Calculated properties

When CPb5SiSn (I-4, no. 82) is calculated with GGA-PBEsol (remark: doubtful: the cell and its end members may not have kept one structure), the enthalpy of mixing ΔH_mix from the I-4 end members SnPb5Si2 and SnPb5C2 is 8.222 meV per atom.